DFT results

Within r2SCAN+rVV10, SiH2(NEt2)2 adsorbed on bare rutile SnO2(110) (adsorbed as the whole molecule, 0.58 per square nanometre) (remark: at best metastable, as a reacted form is lower in r2SCAN+rVV10) is found to have a net Bader charge on the adsorbate of 0.33 e and a vacuum level shift on adsorption of -1.20 eV. The C_O–Si_Hf center in ferroelectric orthorhombic hafnium oxide (charge +1, spin 1/2, on the O site with 4 Hf at a mean 2.18 Å, about C1 symmetry, nucleus: O with 3 Hf at 2.02 to 2.14 Å, 3.14 Å from the atom with the most spin) was studied in HSE06 hybrid DFT (remark: the electron may be partly the host's own), where its isotropic ¹⁷O hyperfine coupling a equals -7.68 MHz, its axial ¹⁷O hyperfine coupling b (A∥ = a + 2b) equals -3.10 MHz, its quadrupole coupling eQVzz/h of ¹⁷O equals 1.26 MHz, its field-gradient asymmetry η equals 0.78, its net spin on the atom (in its Voronoi cell) equals 0.024 electrons and its net s spin on the atom (in its PAW sphere) equals 0.001 electrons. Within transition-state theory on PBEsol, a single Fe adatom at an A step (with a square microfacet) of Pt(111) (remark: the same calculation in r2SCAN+rVV10 missed its lab check on barriers) is found to have a rate per path of descending the step by a hop (25 °C) of 780 s⁻¹, a rate per path of descending the step by a hop (100 °C) of 66000 s⁻¹, a rate per path of descending the step by a hop (250 °C) of 1e+07 s⁻¹ and a rate per path of descending the step by a hop (400 °C) of 1.7e+08 s⁻¹. An O atom (bonded to 3 In; 2.94 Å from the defect) at an O vacancy with one H 3.4 Å away (charge -1; as H on metal; the missing O was bonded to 1 In, 1 Ga and 2 Zn; the metals nearest to the vacant site are In at 1.4 Å, In at 2.1 Å, In at 2.1 Å, Zn at 3.0 Å and Ga at 3.4 Å) in amorphous multicomponent oxide with In, Ga and Zn cations in a mole ratio of 4:2:3 was studied in r2SCAN meta-GGA (remark: such values missed their lab check; a learned potential made the glass; metals trap two of the electrons, and in HSE06 such forms are almost never as stable as charge +1), where its quadrupole coupling C_Q of ¹⁷O equals 4.48 MHz and its field-gradient asymmetry η equals 0.29.